Simulation summary

## clean TiSi2(001) with the C54 structure, full inhibitor layer of acetylacetone (enol) (bound by Hacac → C5H7O2* + H*), A = 1.57 nm², θ = 2.6 molecules nm⁻²
r2SCAN+rVV10 results
remark: this method missed its lab check on layers' densities and losses; the slab has a lower form
average ΔE of reaction per molecule: -2.88 eV
reaction energy for re-adsorption of the most weakly bound molecule: -2.86 eV

## amorphous HfO2 with 6.7 OH per 100 Å² of surface, full inhibitor layer of tris(dimethylamino)(methyl)silane (bound by SiMe(NMe2)3 + H* → SiC5H15N2* + C2H7N), A = 1.19 nm², θ = 1.7 molecules nm⁻²
r2SCAN+rVV10 results
remark: this method missed its lab check on layers' densities and losses; one patch of a glass that a learned potential made; this layer may not form
average ΔE of reaction per molecule: -1.46 eV
reaction energy for re-adsorption of the most weakly bound molecule: -1.45 eV